Co6YP4 [No. 187], (20-21)-oriented surface, slab: large by learned potential, on a structure that it relaxed and DFT didn't → hydrogen adsorption energy predicted by a machine-learning interatomic potential on a structure optimised by the potential rather than by DFT -1.00 eV, oxygen adsorption energy predicted by a machine-learning interatomic potential on a structure optimised by the potential rather than by DFT -0.98 eV, adsorption energy of H relative to that of O from a machine-learned potential, on a structure relaxed with that potential rather than DFT -0.02 eV
BiAl2P [No. 122], neutral vacant aluminum site (Va_Al), at the Al-rich extreme by r²SCAN → E_f 3.06 eV
KBa4O5 [Immm] by r2SCAN+rVV10 → average volume per atom 20.6 Å³ per atom
Cu2SrAs2 [No. 139], (001)-oriented surface, slab: large by RPBE → DFT (RPBE) adsorption energy for O* 0.32 eV